Simulation summary

| Compound | System | Theory | Remark | Site spin magnetisation (Voronoi-cell integration) [electrons] |
|---|---|---|---|---|
| Si (elemental silicon) | interstitial B atom (B$_\text{i}$), charge 0, spin 1/2, about Cs symmetry, nucleus: Si with 4 Si at 2.34 to 2.35 Å, 3.48 Å from the atom with the most spin, mean of 2 alike | DD-PBE0 on HSE06 geometries | this charge is never the stable one | 0.032 |